First-principles data

transition-state theory on ωB97M-V//r2SCAN+rVV10 run on methylated amorphous SiO2 with 2.8 × 10¹⁴ Si-CH3/cm² and 1.4 × 10¹⁴ OH/cm² (SiOCH model), reaction C2H3O2* + NH3 → AcOH + NH2* at a full inhibitor layer of acetic acid (bound by AcOH + OH* → C2H3O2* + H2O; 0.7 per nm²), 1.45 nm² slab cell, gas phase at 10 Pa (remark: r2SCAN+rVV10 missed its lab check on layers' densities and losses; one patch of a glass that a learned potential made; the slab may have a lower form) finished: Arrhenius activation energy of the surface reaction starting from the adsorbed state at 250 °C = 0.64 eV, log10(k/s⁻¹) from the adsorbed state at 250 °C = 6.4, decadic logarithm of the reverse reaction rate constant, k in s⁻¹, at 250 °C = 7.6, log10 of the reactive sticking coefficient at 250 °C = -8.8